{"compound": "V5Se8", "space_group": "C2/m, #12", "method": "r2SCAN+rVV10", "volume per atom [A^3/atom]": 20}